Compound; Space group; Case; experimental value; Method; Remark; Result
triclinic NbCo3Ba4O12; P1, no. 1; -; -; r²SCAN+U; -; calculated band gap 1.3 eV
monoclinic ZnTiB2O6; P21/c, no. 14; -; -; r2SCAN meta-GGA; -; "rms displacement along one axis at 298 K (Zn) 0.089 Å; rms displacement along one axis at 298 K (Ti) 0.064 Å; rms displacement along one axis at 298 K (B) 0.070 Å; rms displacement along one axis at 298 K (O) 0.076 Å"
yavapaiite-type BaGeP2O8; C2/m, no. 12; T = 600 K; -; r2SCAN meta-GGA; -; "cubic forces at classical thermal displacements percent of harmonic 18; four phonon percent of heat carrying phonons scattering 26; tunnelling percent of conductivity 23"
monoclinic AuAsO2; C2, no. 5; -; -; r²SCAN+rVV10; -; isochoric specific heat at 298 K 0.258 J/(g K)
Pt2SeS; P-4m2; -; -; r2SCAN meta-GGA; -; "mean on site force constant (Pt) 231 N/m; mean on site force constant (Se) 261 N/m; mean on site force constant (S) 243 N/m"
triclinic MgCaP2O7; P-1, no. 2; -; -; r2SCAN meta-GGA; -; formation energy -2.9 eV/atom
orthorhombic PtSe2; Pbca, no. 61; -; -; HSE06 hybrid DFT; -; "electronic permittivity 9.77; refractive index 3.13; birefringence 0.970; reflectance below the gap 0.266; electronic polarisability 12.2 Å³ per formula unit"
tetragonal Ni4Ti2HfSb4; I-42m, no. 121; electron transport; -; r²SCAN+SOC; The undoped crystal's own electrons and holes change the coefficient by 10 μV/K or more up to 10¹⁸ per cm³ at 600 K and up to 10¹⁹ at 900 K, and the second set's often at heavier doping and lower temperature too. Those values hang on the gap, and on giving electrons and holes the same relaxation time. HSE06 gives these bands a gap of 0.88 eV; "Seebeck coefficient at 900 K (doping 1e+18 per cm³) -148 μV/K; Seebeck coefficient at 900 K (doping 1e+19 per cm³) -375 μV/K; Seebeck coefficient at 900 K (doping 1e+20 per cm³) -346 μV/K; Seebeck coefficient at 900 K (doping 1e+21 per cm³) -163 μV/K"
monoclinic SnTe2S6; C2/m, no. 12; hole transport; -; r²SCAN+SOC; The undoped crystal's own electrons and holes change the coefficient by 10 μV/K or more up to 10¹⁸ per cm³ at 600 K and up to 10¹⁹ at 900 K, and the second set's often at heavier doping and lower temperature too. Those values hang on the gap, and on giving electrons and holes the same relaxation time. r2SCAN usually makes a gap too narrow. HSE06 gives these bands a gap of 1.13 eV; "Seebeck coefficient at 600 K (doping 1e+18 per cm³) 726 μV/K; Seebeck coefficient at 600 K (doping 1e+19 per cm³) 537 μV/K; Seebeck coefficient at 600 K (doping 1e+20 per cm³) 339 μV/K; Seebeck coefficient at 600 K (doping 1e+21 per cm³) 144 μV/K"
monoclinic NiSrSi2O6; C2/c, no. 15; -; -; r²SCAN+U; -; "rms displacement along one axis at 298 K (Sr) 0.082 Å; rms displacement along one axis at 298 K (Ni) 0.068 Å; rms displacement along one axis at 298 K (Si) 0.062 Å; rms displacement along one axis at 298 K (O) 0.079 Å"
tetragonal In2Pd8Se; P4/mmm, no. 123; -; -; r2SCAN meta-GGA; -; "rms displacement along one axis at 0 K (Pd) 0.038 Å; rms displacement along one axis at 0 K (In) 0.037 Å; rms displacement along one axis at 0 K (Se) 0.039 Å"
rock-salt NbC; -; -; linear thermal expansion coefficient 7 10⁻⁶/K (NaCl type, 293 to 1273 K, nominal 20-1000 C mean, from bond distances); r2SCAN meta-GGA; -; "mean linear thermal expansion (100 K) 3.4 ppm/K; mean linear thermal expansion (200 K) 5.5 ppm/K; mean linear thermal expansion (300 K) 6.7 ppm/K; mean linear thermal expansion (400 K) 7.4 ppm/K; mean linear thermal expansion (500 K) 7.7 ppm/K; mean linear thermal expansion (700 K) 8.1 ppm/K"
orthorhombic Co7O12As2; Imma, no. 74; T = 600 K; -; r²SCAN+U; -; "lattice thermal conductivity 4.2 W/(m K); isotopically pure lattice thermal conductivity 4.2 W/(m K); lattice thermal conductivity in 100 nm grains 3.2 W/(m K); lattice thermal diffusivity 1.2 mm²/s; isochoric heat capacity 3.58 MJ/(m³ K); heat capacity weighted anharmonic linewidth percent of frequency 4.3"
CsCl-type HgCa; Pm-3m, no. 221; -; -; r2SCAN meta-GGA; -; "resistivity rise at 300 K 0.34 % per K; resistivity at 77 K 2.4 μΩ cm; resistivity of 8nm wire along best of three axes at 300 K 16 μΩ cm; current weighted mean free path at 300 K 10 nm; Drude lifetime at 300 K 10 fs; electronic thermal conductivity by Wiedemann Franz at 300 K 68 W/(m K)"
LaHICl; P63mc; -; -; r²SCAN+rVV10; -; "rms displacement along one axis at 298 K (La) 0.101 Å; rms displacement along one axis at 298 K (H) 0.163 Å; rms displacement along one axis at 298 K (I) 0.118 Å; rms displacement along one axis at 298 K (Cl) 0.123 Å"
tetragonal Ga4GeSb2Se; I-42m, no. 121; -; -; r²SCAN+rVV10; -; "mean phonon frequency (Ga) 161 cm-1; mean phonon frequency (Ge) 179 cm-1; mean phonon frequency (Sb) 134 cm-1; mean phonon frequency (Se) 141 cm-1"